monoclinic hafnia, interstitial boron atom (B_{i}), M_tot = 0 μ_B at q = +3, M_tot = 1 μ_B at q = +2, metastable state at q = +2 by HSE (remark: one charge is never the lowest (negative U); the host also self-traps holes; such values missed their lab check) → PL FWHM (0 K, hole capture, initial charge +2) 0.53 eV
gallium nitride, interstitial oxygen atom (O_{i}), net spin moment: 1 μB for charge +1, 0 μB for charge 0 by HSE (remark: the same atoms are lower as another defect; such values missed their lab check) → emission bandwidth at 0 K for electron capture by a center of charge +1 0.33 eV
beta-silicon nitride, antisite silicon on the nitrogen sublattice adjacent to the nitrogen vacancy (SiN–VN), 3-fold Si-coordinated N site (mean distance 1.73 Å) and 3-fold Si-coordinated N site (mean distance 1.74 Å), total magnetic moment 0 μB for q = +2 and 1 μB for q = +1, metastable configuration for q = +2 by DD-r²SCAN (remark: such values missed their lab check) → emission bandwidth at 0 K for electron capture by a center of charge +2 0.60 eV, PL FWHM (0 K, hole capture, initial charge +1) 0.56 eV
alpha-quartz SiO2 in P3221, S on O's site, net spin 1 μB at charge +1 and 0 μB at charge 0 by HSE (remark: such values missed their lab check) → emission bandwidth at 0 K for electron capture by a center of charge +1 0.65 eV
β-gallium(III) oxide in C2/m, gallium vacancy (VGa), Ga site, CN = 4 (O), d_avg = 1.84 Å, M = 3 μB (q = +2), 2 μB (q = +1) by HISS (remark: the same atoms are lower as another defect; the spin is unsure; such values missed their lab check) → emission bandwidth at 0 K for electron capture by a center of charge +2 0.69 eV
4H-silicon carbide in P6_3mc, carbon vacancy (VC), at the k site of C, total magnetic moment 0 μ_B for q = +2 and 1 μ_B for q = +1 by r²SCAN (remark: such values missed their lab check) → emission bandwidth at 0 K for electron capture by a center of charge +2 0.36 eV, PL FWHM (0 K, hole capture, initial charge +1) 0.41 eV
corundum (aluminum oxide), interstitial ruthenium atom (Ru_{i}), net spin moment: 0 μB for charge +2, 1 μB for charge +1 by DD-r²SCAN (remark: such values missed their lab check) → PL FWHM (0 K, hole capture, initial charge +1) 0.85 eV
monoclinic HZO in Pc, cobalt at the hafnium position (CoHf), net spin moment: 4 μB for charge -1, 3 μB for charge -2 by DD-r²SCAN (remark: such values missed their lab check) → emission bandwidth at 0 K for electron capture by a center of charge -1 0.58 eV
InGaZnO4 in P2/m, Ir on Ga's site, with its cations ordered, net spin 1 μB at charge +3 and 0 μB at charge +2 by DD-r²SCAN (remark: such values missed their lab check) → emission bandwidth at 0 K for electron capture by a center of charge +3 0.48 eV
zincblende SiGe, niobium at the silicon position (NbSi), atomically ordered alloy, net magnetization 1 μB/cell (q = 0), 2 μB/cell (q = -1) by r²SCAN (remark: such values missed their lab check) → emission bandwidth at 0 K for electron capture by a center of charge 0 0.06 eV, PL FWHM (0 K, hole capture, initial charge -1) 0.06 eV
m-zirconium dioxide, chromium at the zirconium position (CrZr), net spin moment: 2 μB for charge 0, 3 μB for charge -1 by DD-r²SCAN (remark: such values missed their lab check) → emission bandwidth at 0 K for electron capture by a center of charge 0 0.66 eV
C-type yttria, oxygen vacancy (VO), net spin moment: 0 μB for charge 0, 1 μB for charge -1 by DD-r²SCAN (remark: the host also self-traps holes; such values missed their lab check) → PL FWHM (0 K, hole capture, initial charge -1) 0.48 eV
silicon, substitutional magnesium atom (MgSi), net spin moment: 3 μB for charge +1, 2 μB for charge 0 by HISS (remark: the spin is unsure; such values missed their lab check) → emission bandwidth at 0 K for electron capture by a center of charge +1 0.17 eV
zinc-blende GaAs in F-43m, vacancy of As, net spin 0 μB at charge +3 and 1 μB at charge +2 by HISS (remark: one charge is never the lowest (negative U); such values missed their lab check) → emission bandwidth at 0 K for electron capture by a center of charge +3 0.13 eV
aluminum nitride, nickel at the aluminum position (NiAl), net spin moment: 3 μB for charge 0, 2 μB for charge -1 by HISS (remark: such values missed their lab check) → emission bandwidth at 0 K for electron capture by a center of charge 0 0.61 eV, PL FWHM (0 K, hole capture, initial charge -1) 0.58 eV